Simulation summary

Al₅P₃O₃ in #25; DFT (PBEsol); calculated lowest direct band-gap energy E_dir: 0.572 eV
Ga3Al2N5 in I-4m2; DFT-LDA; atomic volume: 10.8 A^3/atom
hexagonal HfB₂; r2SCAN meta-GGA; electrical resistivity at 300 K: 5.0 μΩ cm [experimental value: resistivity = 8.8 μΩ cm (hexagonal, 298 K)]
MgSiO₃ in #12; r2SCAN meta-GGA; average electron effective mass: 0.44 m0
AlGa5N3P3 in Cm; rVV10; atomic volume: 16.3 A^3/atom
Hg₂MgTe₃ in #44, at 4 GPa; r2SCAN meta-GGA; frequency of the lowest Γ-point optical mode (negative values denote imaginary frequencies): 13.39 cm-1
PtLaSi in #109, under biaxial strain of -1.5% in the (001) plane; HSE06 hybrid DFT; atomic volume: 21.7 A^3/atom
C₃GeSi₆ in #160; PET-OMat-S (machine-learned potential); isotropic shear modulus μ (Hill approximation): 70.42 GPa; modulus of elasticity (Hill average): 176.3 GPa; elastic tensor component C11: 186.3 GPa; elastic tensor component C12: 41.66 GPa; elastic tensor component C13: 93.92 GPa; elastic tensor component C33: 293.3 GPa
SnNi in #198; r2SCAN meta-GGA; frequency of the lowest Γ-point optical mode (negative values denote imaginary frequencies): 68.63 cm-1
CaSiN₂ in #64; r2SCAN meta-GGA; formation energy from the elements: -1.38 eV atom⁻¹
Na₂GeBr₂Cl₂ in #65; DFT (PBEsol); atomic volume: 26.5 A^3/atom
VCu2 in Immm; MACE-MPA-0 (machine-learned potential); frequency of the lowest Γ-point optical mode (negative values denote imaginary frequencies): 135.0 cm-1
SnZnK₂SeTe₃ in #8; HISS; calculated E_gap: 0.99 eV
MoTi₅ in #65; DFT (PBEsol); atomic volume: 16.3 A^3/atom
Hg₃Mg₃Se₄Te₂ in #156; DFT (PBEsol); atomic volume: 29.5 A^3/atom
AuAgCo₂Ca₂Ge₄ in #21; HSE06 hybrid DFT (remark: not the ground state); net magnetization: 0.40 Bohr magnetons per atom